[hybrid DFT (HSE06)] Ta10W8CoRu (I4/mmm) (remark: doubtful: it includes the strain energy of another functional's geometry): alloy formation enthalpy from the P4/mmm parent compounds Ta5W4Ru and Ta5W4Co = 9.260 meV/atom